Within PBEsol (partly with r2SCAN force constants) + T-matrix and Boltzmann transport, a Pb substitutional on C in 4H-silicon carbide (4H polytype, hexagonal (h) C site, neutral, 1e20 defects/cm³, averaged over directions) (remark: the same calculation in r2SCAN missed its lab check; from a small supercell, whose images affect the defect strongly) is found to have a lattice thermal conductivity at 200 K of 148 W/(m K), a lattice thermal conductivity at 400 K of 97.2 W/(m K) and a lattice thermal conductivity at 600 K of 74.1 W/(m K).
V_O in rutile germania (P42/mnm) (charge +2, no free-carrier scattering, 1e20 defects/cm³, averaged over directions) was studied in r2SCAN + T-matrix and Boltzmann transport (remark: this method missed its lab check on dopants that give free carriers; the defect's scattering is probably a little low; a lower structure may have been missed; this charge state may not be the stable one), where its lattice thermal conductivity at 200 K equals 66.1 W/(m K), its lattice thermal conductivity at 400 K equals 31.1 W/(m K) and its lattice thermal conductivity at 600 K equals 20.6 W/(m K).
Interstitial H in AlN (aluminum nitride) (charge -1, no free-carrier scattering, 1e20 defects/cm³, averaged over directions) was studied in HSE06 (partly with r2SCAN force constants) + T-matrix and Boltzmann transport (remark: the same calculation in r2SCAN missed its lab check on dopants that give free carriers; the defect's scattering is probably a little low), where its lattice thermal conductivity at 200 K equals 465 W/(m K), its lattice thermal conductivity at 400 K equals 183 W/(m K) and its lattice thermal conductivity at 600 K equals 115 W/(m K).
Interstitial H in beta-Si3N4 (P63/m) (charge +1, no free-carrier scattering, 1e20 defects/cm³, averaged over directions) was studied in HSE06 (partly with r2SCAN force constants) + T-matrix and Boltzmann transport (remark: the same calculation in r2SCAN missed its lab check on dopants that give free carriers; the defect's scattering is probably a little low; this method makes the pure crystal's conductivity far too high), where its lattice thermal conductivity at 200 K equals 303 W/(m K), its lattice thermal conductivity at 400 K equals 122 W/(m K) and its lattice thermal conductivity at 600 K equals 75.2 W/(m K).
Within PBEsol (partly with r2SCAN force constants) + T-matrix and Boltzmann transport, a Mg substitutional on Sn in tetragonal rutile stannic oxide (charge -2, no free-carrier scattering, 1e20 defects/cm³, averaged over directions) (remark: the same calculation in r2SCAN missed its lab check on dopants that give free carriers; the defect's scattering is probably a little low) is found to have a lattice thermal conductivity at 200 K of 46.6 W/(m K), a lattice thermal conductivity at 400 K of 22.9 W/(m K) and a lattice thermal conductivity at 600 K of 15.2 W/(m K).
Within r2SCAN + T-matrix and Boltzmann transport, a substitutional Co dopant in Si (silicon) (charge +1, no free-carrier scattering, 1e20 defects/cm³) (remark: this method missed its lab check on dopants that give free carriers) is found to have a lattice thermal conductivity at 200 K of 139 W/(m K), a lattice thermal conductivity at 400 K of 70.0 W/(m K) and a lattice thermal conductivity at 600 K of 48.1 W/(m K).
Within HSE06 (partly with r2SCAN force constants) + T-matrix and Boltzmann transport, P on B's site in cubic BAs (F-43m) (neutral, 1e20 defects/cm³) (remark: the same calculation in r2SCAN missed its lab check; rough, as its electronic state depends on the k-points; the force constants are rough) is found to have a lattice thermal conductivity at 200 K of 115 W/(m K), a lattice thermal conductivity at 400 K of 90.5 W/(m K) and a lattice thermal conductivity at 600 K of 78.2 W/(m K).
A Cd substitutional on Zn in ZnO (zinc(II) oxide) (neutral, 1e20 defects/cm³, averaged over directions) was studied in r2SCAN + T-matrix and Boltzmann transport (remark: this method missed its lab check), where its lattice thermal conductivity at 200 K equals 50.7 W/(m K), its lattice thermal conductivity at 400 K equals 25.2 W/(m K) and its lattice thermal conductivity at 600 K equals 16.3 W/(m K).
A Li substitutional on Al in sapphire (aluminum oxide) (charge -2, no free-carrier scattering, 1e20 defects/cm³, averaged over directions) was studied in r2SCAN + T-matrix and Boltzmann transport (remark: this method missed its lab check on dopants that give free carriers; the defect's scattering is probably a little low), where its lattice thermal conductivity at 200 K equals 64.8 W/(m K), its lattice thermal conductivity at 400 K equals 24.9 W/(m K) and its lattice thermal conductivity at 600 K equals 16.2 W/(m K).
Within HSE06 (partly with r2SCAN force constants) + T-matrix and Boltzmann transport, an As substitutional on Zn in ZnInGaO4 (indium gallium zinc oxide) (R3m) (ordered model, charge +1, no free-carrier scattering, 1e20 defects/cm³, averaged over directions) (remark: the same calculation in r2SCAN missed its lab check on dopants that give free carriers; the defect's scattering is probably a little low; the real, disordered material conducts heat much less well) is found to have a lattice thermal conductivity at 200 K of 25.1 W/(m K), a lattice thermal conductivity at 400 K of 12.7 W/(m K) and a lattice thermal conductivity at 600 K of 8.69 W/(m K).
Within PBEsol (partly with r2SCAN force constants) + T-matrix and Boltzmann transport, a Br substitutional on N in GaN (gallium(III) nitride) (charge +2, no free-carrier scattering, 1e20 defects/cm³, averaged over directions) (remark: the same calculation in r2SCAN missed its lab check on dopants that give free carriers; the defect's scattering is probably a little low) is found to have a lattice thermal conductivity at 200 K of 137 W/(m K), a lattice thermal conductivity at 400 K of 73.1 W/(m K) and a lattice thermal conductivity at 600 K of 52.9 W/(m K).
Within HSE06 (partly with r2SCAN force constants) + T-matrix and Boltzmann transport, interstitial B in zincblende Ge0.5Si0.5 (ordered model, charge +1, no free-carrier scattering, 1e20 defects/cm³) (remark: the same calculation in r2SCAN missed its lab check on dopants that give free carriers; from a small supercell, whose images affect the defect strongly; the real, disordered material conducts heat much less well) is found to have a lattice thermal conductivity at 200 K of 126 W/(m K), a lattice thermal conductivity at 400 K of 64.3 W/(m K) and a lattice thermal conductivity at 600 K of 44.6 W/(m K).